1. CsLiBaF4 in Cmcm, no. 63: r2SCAN field gradient Vzz (Cs) 0.61 ×10²¹ V/m², field gradient's asymmetry (Cs) 0.11, quadrupole coupling size (Cs) 0.051 MHz, highest NQR line (Cs) 0.011 MHz, field gradient Vzz (Li) 0.078 ×10²¹ V/m², field gradient's asymmetry (Li) 0.61
2. Pb3Br5Cl in C2/m, no. 12: r2SCAN+rVV10 field gradient Vzz (Cl) -7.74 ×10²¹ V/m², field gradient's asymmetry (Cl) 0.52, quadrupole coupling size (Cl) 15.3 MHz, highest NQR line (Cl) 7.99 MHz